Q: What does PBEsol give for cubic Ni3Nb (Pm-3n, no. 223)?
A: The minimum optical phonon frequency ω_min at the Γ point (imaginary modes negative) is 78.04 cm⁻¹.

Task: estimate the LDA result for rhombohedral ordered Sn0.5Si0.5Pb (R3m, no. 160).
Answer: computed band gap 0.00 eV

Task: estimate the PET-MAD-S 1.6 (machine-learned potential) result for cubic Sr2NF (Fd-3m, no. 227).
Answer: formation enthalpy -2.10 eV atom⁻¹

Task: estimate the DD-r²SCANH result for Cd2Ge2AsP3 (C2) (+2% uniaxial strain along [100]).
Answer: computed lowest direct band-gap energy E_dir 1.286 eV

Q: What does PBEsol give for tetragonal AuLaOS (P4/nmm, no. 129)?
A: The V/N is 17.8 Å^3/atom.

Task: estimate the optB88-vdW result for NbZr2CN2 (I4mm).
Answer: density of states within about 0.2 eV of the Fermi energy 0.327 states/eV per atom

Q: What does evGW@r²SCAN give for rhombohedral SbN9 (R-3, no. 148) (under 8 GPa)?
A: The computed lowest direct band-gap energy E_dir is 3.944 eV.

Q: What does PBEsol give for HfScB4 (P6/mmm)?
A: The basal-plane ρλ is 11.47 10⁻¹⁶ Ω m², the out-of-plane (c-axis) ρλ product is 12.78 10⁻¹⁶ Ω m², the Voigt-Reuss-Hill Poisson ratio ν_VRH is 0.123, the polycrystalline P-wave velocity is 8.407 km s⁻¹, the polycrystalline shear wave velocity is 5.511 km s⁻¹ and the Debye temperature from elastic wave velocities is 840.5 K.